We ran RPBE on Sn substituted for Si at the (011) twin boundary in TiSi2 (C54 structure) (0.88 solute atoms per nm², with a the shortest axis and c the longest) (remark: not checked against measurements) and found that its segregation energy from the same sort of site in bulk TiSi2 (negative if bound) (most stable site) is -0.11 eV.